Within r2SCAN ΔSCF on r2SCAN+rVV10 geometries, a surface Ni atom (bonded to 6 Si, and to Zn of the adsorbate; 1.3 Å below the adsorbate-free surface's top heavy atom) beside reacted ZnMe2 (split into CH3Zn (on Ni and Si) and CH3 (on Si)) on clean (010)-oriented NiSi surface (Pnma convention, b shorter than a and c) (surface coverage 0.89 nm⁻²) (remark: its lab check passed, but had no case like this; the thin slab distorts; the surface is metastable, as it has a lower form; other products may be lower) is found to have a Ni 2p3/2 binding energy shift relative to the substrate peak of -0.45 eV, an initial-state contribution to the Ni 2p3/2 core-level shift relative to the substrate peak of -0.33 eV and a screening component of the substrate-referenced nickel 2p3/2 binding-energy shift of -0.12 eV.